DFT results

According to DFT-PBEsol, TaWMo$_3$P$_5$ (No. 156) ((10$\bar{1}$0) biaxial strain, ε = -1.6%) has a mean atomic volume of 14.2 A^3/atom.